Formula & System & Theory & Remark & Result \\
\hline
gaseous ScCl2(OEt) & name: dichloro(ethoxo)scandium & ωB97M-V without VV10//ωB97X-D3(BJ) & not checked against measurements & mean static electronic polarizability 13.7 Å³ \\
Si-H bond cleavage in Si(GeH$_3$)$_2$(SiH$_3$)-H (SiGe cluster model) by aqueous HF & plus 3 explicit H2O, etchant conc. 1 M, proceeding associatively & ωB97M-V/C-PCM//B3LYP-D4 & this method missed its lab check; the change with temperature is unreliable & log10 of the Eyring rate per bond in s⁻¹ (80 °C, 1 mol/L of etchant) -3.5 \\
*OOH → *OH + *O over Ir(111) & - & rev-vdW-DF2 & this method missed its lab check; no saddle was found on the path & energy of the proposed path's top above the adsorbed reactant 0.00 eV \\
(011) twin boundary in monoclinic HfO$_2$ & - & r2SCAN & may depend on the cell's size & radius of the largest interstitial hole, to the nearest nucleus 2.13 Å \\
oxygen vacancy (V_O) in amorphous indium gallium zinc oxide with In:Ga:Zn = 1:1:2 & sample #5 (162 atoms), Fermi level at the CBM, relative to ½O$_2$ & HISS & a learned potential made the glass; not checked against measurements & lowest formation energy plus long-range migration barrier (charge +2) 5.25 eV \\
Al/Cu(111) (single adatom, B step, triangular microfacet) & - & transition-state theory on RPBE with r2SCAN+rVV10's prefactor & the same calculation in r2SCAN+rVV10 missed its lab check on barriers; the adatom is metastable, as it's lower once it enters or rearranges the surface & rate per path of descending the step by a hop (25 °C) 94000 s⁻¹; rate per path of descending the step by a hop (100 °C) 3.1e+06 s⁻¹; rate per path of descending the step by a hop (250 °C) 1.7e+08 s⁻¹; rate per path of descending the step by a hop (400 °C) 1.6e+09 s⁻¹ \\
amorphous In-Ga-Zn oxide (In:Ga:Zn = 3:1:2) & In atom (bonded to 5 O; 2.85 Å from the defect) at interstitial H (charge +1; as a hydroxyl; nearest metals Zn at 2.3 Å, Ga at 2.4 Å, Zn at 2.7 Å, In at 2.8 Å and Ga at 2.9 Å) & HSE06 on r2SCAN geometries & such values missed their lab check, which had only other elements; a learned potential made the glass & quadrupole coupling C_Q of ¹¹⁵In -175 MHz \\
P42/nmc tetragonal HfO$_2$, Mg on 6.25% of cation sites, compensating O vacancies on 3.12% of O sites & no applied stress, one SQS realization with cell contents Hf$_{30}$Mg$_2$O$_{62}$ & r2SCAN+rVV10 & the tetragonal cell is distorted, and is tetragonal only on average & mean Born effective charge of Mg 2.25 e; mean Born effective charge of Hf 5.16 e; mean Born effective charge of O -2.57 e \\